Q: What does ωB97M-V/SMD//B3LYP-D4 give for the fifth transition state in the aqueous cleavage of the Si-N bond of Si(SiH3)(NH2)2-NHSiH3 (a cluster model of silicon-rich nitride) by HF with H3O⁺ (3 further explicit waters, etchant at 1 mol/L, its parts already together, associative path; at this point: Si-N breaks)?
A: The bond order (Wiberg) of the Si–N linkage to the departing fragment is 0.17, the intrinsic atomic orbital partial charge on the central silicon atom is 1.47 e and the IAO charge on the leaving N is -0.99 e.

Q: What does r2SCAN on r2SCAN+rVV10 geometries give for an unsupported (111) nanosheet comprising 8 cationic layers of m-ZrO2 (P21/c) (bare surfaces) (remark: not checked against measurements)?
A: The γ_surf (mean of both faces) is 1.34 J/m2, the energy with respect to the bulk monoclinic (P21/c) phase is 258.3 meV per cation and the vacuum-level difference ΔE_vac between the two sides (absolute value) is 0.00 eV.

Q: What does HSE06 give for a substitutional nitrogen impurity (N_O) in amorphous In-Ga-Zn-O of composition In:Ga:Zn = 2:1:3 (site: O, original bond lengths: O–Zn 1.98 and 2.08 Å, O–In 2.17 and 2.22 Å) (remark: a learned potential made the glass; not checked against measurements, and a related check on crystals missed; the RPA puts such levels lower in energy; one site in one model)?
A: The E_CBM - E(+1/-1) is 0.82 eV.

Q: What does r2SCAN-D4//PBE0-D3(BJ) give for the gas-phase reaction Li(dmap) + H2O → Li(OH) + Hdmap (dmap: 1-dimethylamino-2-propoxo) (remark: not checked against measurements)?
A: The reaction enthalpy ΔHr at T = 298 K is 45.3 kJ/mol.